First-principles data

When a nearest-neighbor O(N)–Si(B) pair in h-boron nitride (at the measured lattice, charge +1, spin 1/2, about Cs symmetry, nucleus: B with 2 N at 1.40 to 1.43 Å and 1 O at 1.47 Å, 2.68 Å from the atom with the most spin, mean of 2 alike) is calculated with PBEsol on HSE06 geometries, the ¹¹B Fermi contact term A_iso is -1.24 MHz, the dipolar hyperfine coupling T of ¹¹B (A∥ = a_iso + 2T) is 0.77 MHz, the C_Q(¹¹B) is -3.16 MHz and the Voronoi atomic spin population ρ is 0.007 electrons.